Within r2SCAN+rVV10, Ag_3 adsorbed on pristine CoSi2(111) with an outermost Si-Co-Si trilayer (energetically best mounded or standing shape) is found to have a d_min(Ag-Ag) in the cluster of 2.66 Å, a closest contact with a surface Co atom of 2.55 Å, a net atomic charge summed over the cluster, Bader method of 0.01 e, a net Hirshfeld spin moment of the cluster of 0.0 Bohr magnetons and an energy to detach the cluster from the support with its shape held frozen (positive if bound) of 5.14 eV.
Within PBEsol, a 6-atom Ag cluster on the bare RuO2(110) surface (energetically best mounded or standing shape) (remark: the slab's magnetism may be an artefact) is found to have a d_min(Ag-Ag) in the cluster of 2.67 Å, a closest contact with a surface O atom of 2.10 Å, a net atomic charge summed over the cluster, Bader method of 1.20 e, a net Hirshfeld spin moment of the cluster of 0.0 Bohr magnetons and an energy to detach the cluster from the support with its shape held frozen (positive if bound) of 5.49 eV.